Relaxed structures from a DFT study of SiH3SiH2SiH2 adsorbed on Si-terminated IrSi(011) (axes b < a < c) precovered with 5.1 F per nm²

They can include metastable forms and reference structures, such as a clean host or a free molecule. Learned potentials proposed many of the starting structures, and made any amorphous part.

A slab (F8H7Ir48Si51), relaxed in rev-vdW-DF2 with the first 48 atoms held:
114
Lattice="13.176 0 0 -5.5698 11.9409 0 0 0 25" pbc="T T F"
Si 6.923 2.416 6
Si -0.296 2.818 6
Si 2.237 5.401 6
Si 8.194 5.803 6
Si -2.449 8.386 6
Si 3.507 8.788 6
Si 6.04 11.371 6
Si -1.179 11.774 6
Ir 0.398 0.6 6.788
Ir 4.62 2.107 6.788
Ir 8.888 3.585 6.788
Ir -0.066 5.092 6.788
Ir 4.201 6.571 6.788
Ir 8.423 8.078 6.788
Ir -0.485 9.556 6.788
Ir 3.737 11.063 6.788
Ir 6.696 0.194 7.05
Ir 10.963 1.672 7.05
Ir 2.009 3.179 7.05
Ir 6.277 4.657 7.05
Ir -2.677 6.164 7.05
Ir 1.59 7.643 7.05
Ir 5.812 9.15 7.05
Ir -3.096 10.628 7.05
Si 2.703 0.961 7.837
Si 8.66 1.364 7.837
Si 11.193 3.947 7.837
Si 3.973 4.349 7.837
Si 6.506 6.932 7.837
Si -0.713 7.334 7.837
Si 1.82 9.917 7.837
Si 7.777 10.319 7.837
Si 12.434 0.724 8.916
Si 5.215 1.126 8.916
Si 7.747 3.709 8.916
Si 0.528 4.111 8.916
Si 3.061 6.694 8.916
Si 9.018 7.096 8.916
Si -1.625 9.68 8.916
Si 4.331 10.082 8.916
Ir 10.131 0.415 9.704
Ir 1.222 1.894 9.704
Ir 5.444 3.401 9.704
Ir 9.712 4.879 9.704
Ir 0.758 6.386 9.704
Ir 5.025 7.864 9.704
Ir -3.929 9.371 9.704
Ir 0.339 10.849 9.704
Ir 7.507 1.498 9.872
Ir -1.378 2.959 9.905
Ir 2.822 4.491 9.874
Ir 7.115 5.941 9.871
Ir -1.867 7.473 9.871
Ir 2.428 8.92 9.876
Ir 6.646 10.474 9.905
Ir -2.275 11.904 9.896
Si 3.498 2.272 10.673
Si 9.504 2.646 10.684
Si -1.181 5.258 10.695
Si 4.814 5.631 10.691
Si 7.298 8.25 10.682
Si 0.127 8.611 10.702
Si 2.642 11.214 10.675
Si -4.602 11.605 10.848
Si 0.132 2.02 11.904
Si 6.099 2.475 11.918
Si 8.602 5.058 11.898
Si 1.388 5.462 11.928
Si 3.939 8.05 11.926
Si -3.307 8.477 11.912
Si -0.791 11.013 11.917
Si 5.274 11.43 11.932
Ir 6.837 0.225 12.42
Ir 2.157 3.229 12.464
Ir 6.263 4.802 12.458
Ir -2.533 6.234 12.464
Ir 1.577 7.796 12.471
Ir 5.989 9.225 12.507
Ir 10.987 1.779 12.596
Ir -3.135 10.818 12.565
Ir 4.175 1.289 12.656
Ir 8.368 2.808 12.691
Ir -0.533 4.263 12.69
Ir 3.666 5.81 12.704
Ir 7.944 7.244 12.657
Ir -1.037 8.786 12.711
Ir 3.29 10.248 12.681
Ir 7.509 11.855 13.301
Si 10.305 4.039 13.543
Si 8.99 0.577 13.564
Si 4.364 3.586 13.553
Si -0.337 6.563 13.564
Si 5.678 6.922 13.574
Si 8.207 9.502 13.617
Si 0.981 9.938 13.556
Si 1.984 1.082 13.687
Si 12.015 1.627 14.779
H -0.238 2.771 15.075
F 10.211 4.182 15.149
F 8.516 9.008 15.141
F 8.949 0.518 15.176
F 4.522 3.545 15.152
F -0.171 6.519 15.164
F 5.605 7.057 15.177
F 0.911 10.085 15.156
F 2.228 1.313 15.271
H 4.697 9.874 15.585
H 10.925 1.563 15.782
Si 7.464 11.423 15.784
H -4.362 11.111 16.319
H -0.287 0.897 16.379
Si 5.641 10.225 16.691
H 6.162 8.989 17.338
H 4.951 11.091 17.69

A slab (F8H7Ir48Si51), relaxed in rev-vdW-DF2 with the first 48 atoms held:
114
Lattice="13.176 0 0 -5.5698 11.9409 0 0 0 25" pbc="T T F"
Si 6.923 2.416 6
Si -0.296 2.818 6
Si 2.237 5.401 6
Si 8.194 5.803 6
Si -2.449 8.386 6
Si 3.507 8.788 6
Si 6.04 11.371 6
Si -1.179 11.774 6
Ir 0.398 0.6 6.788
Ir 4.62 2.107 6.788
Ir 8.888 3.585 6.788
Ir -0.066 5.092 6.788
Ir 4.201 6.571 6.788
Ir 8.423 8.078 6.788
Ir -0.485 9.556 6.788
Ir 3.737 11.063 6.788
Ir 6.696 0.194 7.05
Ir 10.963 1.672 7.05
Ir 2.009 3.179 7.05
Ir 6.277 4.657 7.05
Ir -2.677 6.164 7.05
Ir 1.59 7.643 7.05
Ir 5.812 9.15 7.05
Ir -3.096 10.628 7.05
Si 2.703 0.961 7.837
Si 8.66 1.364 7.837
Si 11.193 3.947 7.837
Si 3.973 4.349 7.837
Si 6.506 6.932 7.837
Si -0.713 7.334 7.837
Si 1.82 9.917 7.837
Si 7.777 10.319 7.837
Si 12.434 0.724 8.916
Si 5.215 1.126 8.916
Si 7.747 3.709 8.916
Si 0.528 4.111 8.916
Si 3.061 6.694 8.916
Si 9.018 7.096 8.916
Si -1.625 9.68 8.916
Si 4.331 10.082 8.916
Ir 10.131 0.415 9.704
Ir 1.222 1.894 9.704
Ir 5.444 3.401 9.704
Ir 9.712 4.879 9.704
Ir 0.758 6.386 9.704
Ir 5.025 7.864 9.704
Ir -3.929 9.371 9.704
Ir 0.339 10.849 9.704
Ir 7.502 1.494 9.875
Ir -1.377 2.959 9.87
Ir 2.823 4.482 9.88
Ir 7.141 5.988 9.947
Ir 2.432 8.922 9.869
Ir 6.62 10.464 9.867
Ir -2.256 11.912 9.878
Ir -1.874 7.446 9.977
Si 7.31 8.279 10.645
Si 3.508 2.264 10.695
Si 9.494 2.643 10.68
Si -1.182 5.236 10.723
Si 4.833 5.61 10.718
Si 0.145 8.613 10.695
Si 2.622 11.216 10.693
Si -4.549 11.602 10.685
Si 0.118 2.091 11.919
Si 6.066 2.465 11.93
Si 8.616 5.032 11.905
Si 1.408 5.451 11.9
Si 3.921 8.017 11.924
Si -3.303 8.404 11.92
Si -0.782 11.005 11.934
Si 5.179 11.394 11.922
Ir 10.952 1.792 12.416
Ir 5.965 9.161 12.42
Ir 6.83 0.228 12.464
Ir 2.16 3.226 12.472
Ir 6.261 4.773 12.528
Ir 1.59 7.795 12.47
Ir -3.135 10.749 12.476
Ir 4.141 1.266 12.699
Ir 8.354 2.788 12.705
Ir -0.523 4.291 12.721
Ir 3.667 5.783 12.72
Ir -1.027 8.759 12.695
Ir 3.262 10.225 12.698
Ir 7.451 11.782 12.669
Ir 7.914 7.208 12.798
Ir -2.584 6.198 12.856
Si 8.106 9.592 13.54
Si 9.031 0.573 13.564
Si 1.844 0.966 13.564
Si 4.354 3.552 13.591
Si 10.366 3.816 13.623
Si -0.208 6.566 13.585
Si 5.619 6.937 13.615
Si 0.959 9.931 13.572
H -2.389 6.388 14.466
Si 8.97 6.582 14.798
F 9.215 0.557 15.162
F 1.735 1.089 15.165
F 4.491 3.519 15.194
F 10.473 3.751 15.235
F 0 6.521 15.186
F 5.471 7.126 15.211
F 8.128 9.69 15.16
F 0.853 10.056 15.173
H 8.464 5.279 15.333
H -2.453 8.929 15.967
Si -3.272 7.834 16.571
H -2.348 6.831 17.191
H 6.892 8.082 17.552
Si 8.214 8.55 18.053
H 8.24 10.036 18.134
H 8.48 7.957 19.395

A slab (F8H7Ir48Si51), relaxed in rev-vdW-DF2 with the first 48 atoms held:
114
Lattice="13.176 0 0 -5.5698 11.9409 0 0 0 25" pbc="T T F"
Si 6.923 2.416 6
Si -0.296 2.818 6
Si 2.237 5.401 6
Si 8.194 5.803 6
Si -2.449 8.386 6
Si 3.507 8.788 6
Si 6.04 11.371 6
Si -1.179 11.774 6
Ir 0.398 0.6 6.788
Ir 4.62 2.107 6.788
Ir 8.888 3.585 6.788
Ir -0.066 5.092 6.788
Ir 4.201 6.571 6.788
Ir 8.423 8.078 6.788
Ir -0.485 9.556 6.788
Ir 3.737 11.063 6.788
Ir 6.696 0.194 7.05
Ir 10.963 1.672 7.05
Ir 2.009 3.179 7.05
Ir 6.277 4.657 7.05
Ir -2.677 6.164 7.05
Ir 1.59 7.643 7.05
Ir 5.812 9.15 7.05
Ir -3.096 10.628 7.05
Si 2.703 0.961 7.837
Si 8.66 1.364 7.837
Si 11.193 3.947 7.837
Si 3.973 4.349 7.837
Si 6.506 6.932 7.837
Si -0.713 7.334 7.837
Si 1.82 9.917 7.837
Si 7.777 10.319 7.837
Si 12.434 0.724 8.916
Si 5.215 1.126 8.916
Si 7.747 3.709 8.916
Si 0.528 4.111 8.916
Si 3.061 6.694 8.916
Si 9.018 7.096 8.916
Si -1.625 9.68 8.916
Si 4.331 10.082 8.916
Ir 10.131 0.415 9.704
Ir 1.222 1.894 9.704
Ir 5.444 3.401 9.704
Ir 9.712 4.879 9.704
Ir 0.758 6.386 9.704
Ir 5.025 7.864 9.704
Ir -3.929 9.371 9.704
Ir 0.339 10.849 9.704
Ir 7.498 1.498 9.891
Ir -1.377 2.956 9.898
Ir 2.836 4.489 9.892
Ir 7.101 5.941 9.893
Ir -1.862 7.46 9.881
Ir 2.427 8.944 9.946
Ir 6.624 10.45 9.88
Ir -2.253 11.921 9.881
Si 3.501 2.275 10.71
Si 9.518 2.623 10.729
Si -1.153 5.215 10.728
Si 7.307 8.235 10.689
Si 0.116 8.635 10.684
Si 2.628 11.241 10.745
Si -4.557 11.607 10.694
Si 4.771 5.652 10.786
Si 5.225 11.446 11.847
Si 0.119 2.103 11.913
Si 6.118 2.498 11.92
Si 8.557 5.029 11.887
Si 1.446 5.453 11.87
Si 3.93 8.067 11.899
Si -3.282 8.456 11.913
Si -0.748 11.091 11.893
Ir -2.57 6.195 12.441
Ir 6.808 0.232 12.487
Ir 2.172 3.249 12.512
Ir 6.225 4.852 12.528
Ir 5.971 9.212 12.484
Ir -3.091 10.795 12.466
Ir 10.948 1.817 12.579
Ir 1.61 7.793 12.633
Ir 4.163 1.334 12.727
Ir 8.406 2.872 12.72
Ir 7.974 7.263 12.687
Ir -1.013 8.845 12.705
Ir 7.48 11.784 12.709
Ir -0.514 4.314 12.844
Ir 3.317 10.325 12.777
Ir 3.667 5.851 13.021
Si -0.411 6.634 13.42
Si 1.868 0.975 13.571
Si 4.417 3.574 13.644
Si 10.328 3.995 13.63
Si 5.746 7.017 13.645
Si 8.185 9.561 13.567
Si 0.974 10.021 13.598
Si 9.633 0.352 14.031
H -0.172 3.548 14.692
H 3.227 5.59 14.691
Si 2.395 7.097 14.753
F 8.489 1.063 14.956
F 1.762 1.057 15.183
F 4.602 3.436 15.245
F 10.243 4.186 15.238
H -0.617 6.734 15.187
F 8.354 9.521 15.167
F 0.842 10.064 15.214
F 5.037 11.719 15.193
F 5.784 7.15 15.254
H 3.222 8 15.603
Si 0.298 3.925 16.116
Si 0.62 6.247 16.066
H 1.619 3.29 16.36
H -0.752 3.492 17.078
H 0.361 7.019 17.321
